DFT results

According to DFT (r2SCAN), NaPr2OsO6 (P21/c) has a F_vib including zero-point energy at 50 K of 59 meV per atom, a F_vib including zero-point energy at 100 K of 57 meV per atom, a F_vib including zero-point energy at 200 K of 47 meV per atom, a F_vib including zero-point energy at 298 K of 28 meV per atom, a F_vib including zero-point energy at 600 K of -67 meV per atom and a F_vib including zero-point energy at 1000 K of -249 meV per atom. According to r²SCAN+rVV10, rhombohedral platinum sulfide PtS2 (R-3m, No. 166) has a F_vib including zero-point energy at 50 K of 46 meV per atom, a F_vib including zero-point energy at 100 K of 44 meV per atom, a F_vib including zero-point energy at 200 K of 32 meV per atom, a F_vib including zero-point energy at 298 K of 10 meV per atom, a F_vib including zero-point energy at 600 K of -96 meV per atom and a F_vib including zero-point energy at 1000 K of -296 meV per atom. According to r²SCAN+rVV10, rhombohedral rubidium neodymium sulfide RbNdS2 (R-3m, No. 166) has a F_vib including zero-point energy at 50 K of 28 meV per atom, a F_vib including zero-point energy at 100 K of 23 meV per atom, a F_vib including zero-point energy at 200 K of 1 meV per atom, a F_vib including zero-point energy at 298 K of -31 meV per atom, a F_vib including zero-point energy at 600 K of -175 meV per atom and a F_vib including zero-point energy at 1000 K of -425 meV per atom. According to DFT (r2SCAN), tetragonal Hf2Gd2O5S2 (I4/mmm, No. 139) has a F_vib including zero-point energy at 50 K of 53 meV per atom, a F_vib including zero-point energy at 100 K of 51 meV per atom, a F_vib including zero-point energy at 200 K of 38 meV per atom, a F_vib including zero-point energy at 298 K of 16 meV per atom, a F_vib including zero-point energy at 600 K of -88 meV per atom and a F_vib including zero-point energy at 1000 K of -284 meV per atom. According to DFT (r2SCAN), X1-La2SiO5 has a F_vib including zero-point energy at 50 K of 69 meV per atom, a F_vib including zero-point energy at 100 K of 67 meV per atom, a F_vib including zero-point energy at 200 K of 57 meV per atom, a F_vib including zero-point energy at 298 K of 39 meV per atom, a F_vib including zero-point energy at 600 K of -52 meV per atom and a F_vib including zero-point energy at 1000 K of -226 meV per atom. According to DFT (r2SCAN), marcasite-type NiSe2 (Pnnm, No. 58) has a F_vib including zero-point energy at 50 K of 29 meV per atom, a F_vib including zero-point energy at 100 K of 26 meV per atom, a F_vib including zero-point energy at 200 K of 7 meV per atom, a F_vib including zero-point energy at 298 K of -22 meV per atom, a F_vib including zero-point energy at 600 K of -157 meV per atom and a F_vib including zero-point energy at 1000 K of -394 meV per atom. According to r²SCAN+rVV10, 1T-Gd2CCl2 has a F_vib including zero-point energy at 50 K of 36 meV per atom, a F_vib including zero-point energy at 100 K of 33 meV per atom, a F_vib including zero-point energy at 200 K of 15 meV per atom, a F_vib including zero-point energy at 298 K of -13 meV per atom, a F_vib including zero-point energy at 600 K of -140 meV per atom and a F_vib including zero-point energy at 1000 K of -367 meV per atom. According to DFT (r2SCAN), orthorhombic Cu2GeSe3 has a F_vib including zero-point energy at 50 K of 27 meV per atom, a F_vib including zero-point energy at 100 K of 22 meV per atom, a F_vib including zero-point energy at 200 K of -1 meV per atom, a F_vib including zero-point energy at 298 K of -34 meV per atom, a F_vib including zero-point energy at 600 K of -180 meV per atom and a F_vib including zero-point energy at 1000 K of -434 meV per atom. According to r²SCAN+U, monoclinic calcium niobium tungsten oxide Ca2NbWO6 (P21/c, No. 14) has a F_vib including zero-point energy at 50 K of 61 meV per atom, a F_vib including zero-point energy at 100 K of 60 meV per atom, a F_vib including zero-point energy at 200 K of 51 meV per atom, a F_vib including zero-point energy at 298 K of 34 meV per atom, a F_vib including zero-point energy at 600 K of -56 meV per atom and a F_vib including zero-point energy at 1000 K of -230 meV per atom. According to r²SCAN+rVV10, RbIn3S5 (P2/m) has a F_vib including zero-point energy at 50 K of 31 meV per atom, a F_vib including zero-point energy at 100 K of 27 meV per atom, a F_vib including zero-point energy at 200 K of 6 meV per atom, a F_vib including zero-point energy at 298 K of -26 meV per atom, a F_vib including zero-point energy at 600 K of -165 meV per atom and a F_vib including zero-point energy at 1000 K of -409 meV per atom. At the DFT (r2SCAN) level, CaCu5-type Ni5Y shows a F_vib including zero-point energy at 50 K of 34 meV per atom, a F_vib including zero-point energy at 100 K of 32 meV per atom, a F_vib including zero-point energy at 200 K of 16 meV per atom, a F_vib including zero-point energy at 298 K of -11 meV per atom, a F_vib including zero-point energy at 600 K of -135 meV per atom and a F_vib including zero-point energy at 1000 K of -358 meV per atom. According to DFT (r2SCAN), trigonal BaHfP2O8 (P-3, No. 147) has a F_vib including zero-point energy at 50 K of 85 meV per atom, a F_vib including zero-point energy at 100 K of 83 meV per atom, a F_vib including zero-point energy at 200 K of 72 meV per atom, a F_vib including zero-point energy at 298 K of 54 meV per atom, a F_vib including zero-point energy at 600 K of -32 meV per atom and a F_vib including zero-point energy at 1000 K of -198 meV per atom. At the r²SCAN+rVV10 level, C5H12ClNO2 (P21) shows a F_vib including zero-point energy at 50 K of 233 meV per atom, a F_vib including zero-point energy at 100 K of 231 meV per atom, a F_vib including zero-point energy at 200 K of 225 meV per atom, a F_vib including zero-point energy at 298 K of 216 meV per atom, a F_vib including zero-point energy at 600 K of 170 meV per atom and a F_vib including zero-point energy at 1000 K of 74 meV per atom. According to r²SCAN+U, monoclinic nickel titanium oxide NiTi2O5 (C2/c, No. 15) has a F_vib including zero-point energy at 50 K of 71 meV per atom, a F_vib including zero-point energy at 100 K of 71 meV per atom, a F_vib including zero-point energy at 200 K of 64 meV per atom, a F_vib including zero-point energy at 298 K of 51 meV per atom, a F_vib including zero-point energy at 600 K of -26 meV per atom and a F_vib including zero-point energy at 1000 K of -182 meV per atom. According to DFT (r2SCAN), rhombohedral titanium ruthenium antimonide Ti2Ru3Sb2 (R3m, No. 160) has a F_vib including zero-point energy at 50 K of 36 meV per atom, a F_vib including zero-point energy at 100 K of 33 meV per atom, a F_vib including zero-point energy at 200 K of 18 meV per atom, a F_vib including zero-point energy at 298 K of -7 meV per atom, a F_vib including zero-point energy at 600 K of -127 meV per atom and a F_vib including zero-point energy at 1000 K of -346 meV per atom. At the r²SCAN+U level, trigonal rubidium tungsten chloride RbW3Cl9 (P-3, No. 147) shows a F_vib including zero-point energy at 50 K of 31 meV per atom, a F_vib including zero-point energy at 100 K of 26 meV per atom, a F_vib including zero-point energy at 200 K of 4 meV per atom, a F_vib including zero-point energy at 298 K of -29 meV per atom, a F_vib including zero-point energy at 600 K of -170 meV per atom and a F_vib including zero-point energy at 1000 K of -418 meV per atom.